DFT results

gold indium sulfide AuInS (#14), F_S, defect formation energy minimized over growth conditions by r2SCAN with HSE06 band edges => E_form (E_F at midgap) 0.81 eV